formula  space group  functional  result
Li2SiH6  P42/mnm, tetragonal  HSE06  computed smallest valence-to-conduction band separation at the same k-point 3.75 eV
cadmium zirconium fluoride (CdZrF6)  R-3, rhombohedral  r²SCAN  enthalpy of formation -3.44 eV atom⁻¹
LuAgOSe  Pmmn, orthorhombic  r2SCAN+D4  enthalpy of formation -2.10 eV atom⁻¹
magnesium tin fluoride (MgSn2F6)  Pnnm, orthorhombic  r²SCAN  atomic volume 16.2 A^3/atom
TaNSe  P3m1, trigonal  HSE06  computed smallest valence-to-conduction band separation at the same k-point 1.25 eV
Mg(CN)2  P-3m1, trigonal  r²SCAN  enthalpy of formation 0.12 eV atom⁻¹
TbTaON2  Pnma, orthorhombic  PBE  enthalpy of formation -1.91 eV atom⁻¹
CaBeSbH  P3m1, trigonal  HSE06  enthalpy of formation -0.64 eV atom⁻¹